We ran PBEsol on HfSn3S7Se (R3m) (-1.6% biaxial strain in the (0001) plane) and found that its harmonic mean of the directional hole effective masses is 0.777 m₀, its strain-induced change in total energy is 3.582 meV per atom and its avg. in-plane stress (+ = tension) is -1.512 GPa.